Computed values

With HSE06@PBE, we obtain for NaNCO [R3m] a theoretical band gap of 5.9 eV.